First-principles data

[r2SCAN meta-GGA] TiSc₅N₆ (C2/m), (010) facet, outermost layer Sc₂N₂, subsurface ScTiN₂: specific surface energy = 2.8 J m-2
[r2SCAN meta-GGA] Zn₃CdO₄ (Pmn2₁), (010) facet, outermost layer Zn₂O₂, subsurface O: specific surface energy = 1.1 J m-2
[r2SCAN meta-GGA] BaLaBS4 (P21/m), (001) surface, ending in Ba over S: specific surface energy = 0.5 J m-2
[r2SCAN+rVV10] C₁₂H₁₆AgBF₄N₄O₂ (P-4), (001) facet, outermost layer 2 H, subsurface 2 H, 2 C, 2 H (out of H₂N₂), C₂O, 2 H, 2 C, 2 N (out of H₂N₂), 2 F and AgB: specific surface energy = 0.3 J m-2